| formula | case | functional | remark | result |
|---|---|---|---|---|
| amorphous In-Zn oxide (In:Zn = 2:1) | In atom (bonded to 6 O; 3.87 Å from the defect) at an O vacancy holding one H (charge -1; as H on metal; the missing O was bonded to 3 In; nearest metals In at 1.7 Å, In at 1.9 Å, In at 2.2 Å, In at 3.3 Å and In at 3.7 Å) | r2SCAN meta-GGA | such values missed their lab check, which had only other elements; a learned potential made the glass; it may ionize in a larger cell; metals trap two of the electrons, and in HSE06 such forms are almost never as stable as charge +1 | C_Q(¹¹⁵In) -306 MHz; electric field gradient asymmetry parameter 0.44 |
| amorphous In2O3 | In atom (bonded to 6 O; 3.49 Å from the defect) at an O vacancy holding two H (charge 0; as two H on metals; the missing O was bonded to 3 In; nearest metals In at 2.2 Å, In at 2.3 Å, In at 2.4 Å, In at 3.2 Å and In at 3.2 Å) | LAK on r²SCAN geometries | such values missed their lab check, which had only other elements; a learned potential made the glass | C_Q(¹¹⁵In) 91 MHz |
| amorphous indium gallium oxide with an atomic In:Ga ratio of 2:1 | In atom (bonded to 6 O at 2.06 to 2.39 Å), quenched sample no. 7, free of defects | HSE06 on r²SCAN geometries | such values missed their lab check, which had only other elements; a learned potential made the glass; the sign means little, as η is near 1 | C_Q(¹¹⁵In) 276 MHz |
| amorphous indium gallium oxide with an atomic In:Ga ratio of 3:1 | In atom (bonded to 5 O; 3.79 Å from the defect) at interstitial H (charge +1; as a hydroxyl; nearest metals Ga at 2.4 Å, In at 2.6 Å, In at 2.7 Å, In at 2.9 Å and In at 3.1 Å) | HSE06 on r²SCAN geometries | such values missed their lab check, which had only other elements; a learned potential made the glass | C_Q(¹¹⁵In) -128 MHz |
| amorphous InGaZnO_x (In/Ga/Zn molar ratio 10/1/1) | In atom (bonded to 6 O; 3.86 Å from the defect) at interstitial H (charge +1; as a hydroxyl; nearest metals Zn at 2.5 Å, In at 2.8 Å, In at 2.9 Å, In at 2.9 Å and In at 3.0 Å) | HSE06 on r²SCAN geometries | such values missed their lab check, which had only other elements; a learned potential made the glass | C_Q(¹¹⁵In) -274 MHz |
| amorphous InGaZnO_x (In/Ga/Zn molar ratio 3/1/1) | In atom (bonded to 5 O; 3.26 Å from the defect) at an O vacancy with one H 2.7 Å away (charge -1; as H on metal; the missing O was bonded to 2 In and 1 Ga; the metals nearest to the vacant site are In at 1.5 Å, Ga at 1.7 Å, In at 2.9 Å, Zn at 3.2 Å and In at 3.3 Å) | HSE06 on r²SCAN geometries | such values missed their lab check, which had only other elements; a learned potential made the glass; metals trap two of the electrons, and in HSE06 such forms are almost never as stable as charge +1; includes a lasting rearrangement of the glass | C_Q(¹¹⁵In) -228 MHz |
| amorphous In-Ga-Zn oxide (In:Ga:Zn = 2:3:1) | In atom (bonded to 6 O; 3.51 Å from the defect) at an O vacancy holding two H (charge 0; as two H on metals; the missing O was bonded to 1 In, 2 Ga and 1 Zn; nearest metals Ga at 2.0 Å, Ga at 2.2 Å, In at 2.3 Å, Zn at 2.8 Å and Ga at 3.4 Å) | r2SCAN meta-GGA | such values missed their lab check, which had only other elements; a learned potential made the glass | C_Q(¹¹⁵In) -267 MHz; electric field gradient asymmetry parameter 0.42 |
| amorphous indium gallium oxide with an atomic In:Ga ratio of 1:1 | In atom (bonded to 6 O; to 5 O without the defect; 2.79 Å from the defect) at an O vacancy holding two H (charge +2; as one H on metal and a hydroxyl; the missing O was bonded to 2 In and 1 Ga; nearest metals Ga at 1.8 Å, In at 2.3 Å, In at 2.9 Å, In at 3.7 Å and Ga at 3.7 Å) | HSE06 on r²SCAN geometries | such values missed their lab check, which had only other elements; a learned potential made the glass | C_Q(¹¹⁵In) 332 MHz |
| amorphous InGaZnO_x (In/Ga/Zn molar ratio 1/4/1) | In atom (bonded to 5 O; 3.14 Å from the defect) at interstitial H (charge +1; as a hydroxyl; nearest metals Ga at 2.4 Å, In at 2.8 Å, Ga at 2.8 Å, Ga at 3.0 Å and In at 3.1 Å) | r2SCAN meta-GGA | such values missed their lab check, which had only other elements; a learned potential made the glass | C_Q(¹¹⁵In) -147 MHz; electric field gradient asymmetry parameter 0.60 |
| amorphous indium zinc oxide with an atomic In:Zn ratio of 5:1 | In atom (bonded to 5 O at 2.07 to 2.28 Å), quenched sample no. 7, free of defects | r2SCAN meta-GGA | such values missed their lab check, which had only other elements; a learned potential made the glass | C_Q(¹¹⁵In) -266 MHz; electric field gradient asymmetry parameter 0.65 |
| amorphous In-Ga-Zn oxide (In:Ga:Zn = 1:2:1) | In atom (neighbours O at 2.13, 2.15, 2.22, 2.36 and 2.64 Å; H at 1.70 Å; nearest metal Zn at 2.87 Å; 1.7 Å from the defect) at interstitial H (charge -1; as H on metal; nearest metals In at 1.7 Å, Ga at 2.5 Å, Ga at 3.1 Å, Ga at 3.1 Å and In at 3.2 Å) | LAK on r²SCAN geometries | such values missed their lab check, which had only other elements; a learned potential made the glass; usually not the lowest form at this charge | C_Q(¹¹⁵In) -474 MHz; electric field gradient asymmetry parameter 0.56 |
| InGaZnO4 in the amorphous state | In atom (bonded to 5 O; 3.25 Å from the defect) at an O vacancy holding one H (charge -1; as H on metal; the missing O was bonded to 1 Ga and 3 Zn; nearest metals Zn at 1.6 Å, Zn at 1.8 Å, Ga at 1.9 Å, Zn at 2.0 Å and In at 3.4 Å) | r2SCAN meta-GGA | such values missed their lab check, which had only other elements; a learned potential made the glass; metals trap two of the electrons, and in HSE06 such forms are almost never as stable as charge +1 | C_Q(¹¹⁵In) -228 MHz; electric field gradient asymmetry parameter 0.72 |
| amorphous indium zinc oxide with an atomic In:Zn ratio of 1:2 | In atom (bonded to 6 O; 3.89 Å from the defect) at interstitial H (charge -1; as H on metal; nearest metals Zn at 1.6 Å, Zn at 1.7 Å, Zn at 3.2 Å, Zn at 3.2 Å and Zn at 3.2 Å) | LAK on r²SCAN geometries | such values missed their lab check, which had only other elements; a learned potential made the glass; usually not the lowest form at this charge | C_Q(¹¹⁵In) 171 MHz |
| amorphous indium gallium oxide with an atomic In:Ga ratio of 1:2 | In atom (bonded to 6 O; 3.01 Å from the defect) at interstitial H (charge +1; as a hydroxyl; nearest metals Ga at 2.4 Å, In at 2.8 Å, Ga at 2.8 Å, In at 3.0 Å and Ga at 3.1 Å) | HSE06 on r²SCAN geometries | such values missed their lab check, which had only other elements; a learned potential made the glass | C_Q(¹¹⁵In) -359 MHz |
| amorphous In-Ga-Zn oxide (In:Ga:Zn = 4:1:1) | In atom (bonded to 6 O at 2.14 to 2.25 Å), defect-free, quenched sample 5 | r2SCAN meta-GGA | such values missed their lab check, which had only other elements; a learned potential made the glass | C_Q(¹¹⁵In) 153 MHz; electric field gradient asymmetry parameter 0.45 |
| amorphous InGaZnO_x (In/Ga/Zn molar ratio 3/2/1) | In atom (bonded to 6 O at 2.12 to 2.49 Å) (the higher in coupling of 2 such), quenched sample no. 3, free of defects | HSE06 on r²SCAN geometries | such values missed their lab check, which had only other elements; a learned potential made the glass; the sign means little, as η is near 1 | C_Q(¹¹⁵In) 233 MHz |
| amorphous In-Ga-Zn oxide (In:Ga:Zn = 2:1:1) | In atom (bonded to 4 O and 1 H; to 6 O without the defect; 1.94 Å from the defect) at an O vacancy with one H 2.2 Å away (charge -1; as H on metal; the missing O was bonded to 1 In and 2 Ga; the metals nearest to the vacant site are Ga at 1.0 Å, Ga at 1.8 Å, In at 2.7 Å, In at 3.0 Å and Zn at 3.4 Å) | r2SCAN meta-GGA | such values missed their lab check, which had only other elements; a learned potential made the glass; metals trap two of the electrons, and in HSE06 such forms are almost never as stable as charge +1; the sign means little, as η is near 1 | C_Q(¹¹⁵In) -203 MHz; electric field gradient asymmetry parameter 0.90 |
| amorphous InGaZnO_x (In/Ga/Zn molar ratio 2/1/3) | In atom (bonded to 5 O and 1 H; to 6 O without the defect; 1.96 Å from the defect) at an O vacancy holding two H (charge 0; as two H on metals; the missing O was bonded to 3 In and 1 Zn; nearest metals In at 2.0 Å, In at 2.1 Å, Zn at 2.5 Å, In at 2.6 Å and Zn at 3.2 Å) | r2SCAN meta-GGA | such values missed their lab check, which had only other elements; a learned potential made the glass | C_Q(¹¹⁵In) 102 MHz; electric field gradient asymmetry parameter 0.71 |